Compound; Theory; Remark; Result
SiHSiH on the (101̄1) surface of ruthenium; rev-vdW-DF2; an adsorbate has partly split; "shortest bond from adsorbate Si to surface Ru 2.42 Å; Si-H bond length within the adsorbate 1.50 Å; Si-Si bond length within the adsorbate 2.86 Å"
SiHF2 adsorbed on Ru/Si-terminated CsCl-type RuSi(110); rev-vdW-DF2; -; "shortest bond from adsorbate Si to surface Ru 2.35 Å; shortest bond from adsorbate H to surface Ru 1.70 Å; F-Si bond length within the adsorbate 1.61 Å; Si-H bond length within the adsorbate 1.79 Å"